Simulation summary

Q: What does PBE0-D3(BJ) give for the gas-phase reaction AuCl(PMe3) → AuCl + PMe3?
A: The R(Au-P_LG) in the reactant, LG = leaving group is 2.222 Å, the sum of Wiberg-Mayer bond orders to the leaving ligand is 0.64, the k_rel (relaxed force constant) of the bond undergoing dissociation is 239 N/m, the atoms-in-molecules (AIM) charge on the leaving ligand in the reactant is 0.49 e and the electronic dissociation energy to frozen fragments is 313 kJ mol⁻¹.